First-principles data

Crystal & Symmetry & System & Functional & Result & experiment \\
\hline
monoclinic Li$_{2}$SnO$_{3}$ & - & temperature: 300 & Boltzmann equation in PET-MAD, on a structure that the potential relaxed and DFT didn't & MLIP-predicted mean relative line width of the phonon modes at 300 K from the Peierls-Boltzmann equation 8.20 % & - \\
orthorhombic Li2 Ni1 O4 Si1 & Pmn2$_{1}$ & - & r²SCAN+U & shear modulus 52 GPa; Young's modulus E 133 GPa & - \\
larnite (Ca$_{2}$SiO$_{4}$) & - & (001) slab & r2SCAN & γ$_{surf}$ 0.98 J/m2 & - \\
rock-salt CaO & - & - & r²SCANh & computed energy gap 5.08 eV & band gap 6.9 eV (direct, optical) \\